Computed values

With GGA-PBEsol, we obtain for IrIn6 [P4/mmm] (-3% biaxial strain in the (001) plane) an average volume per atom of 23.1 Å3/atom.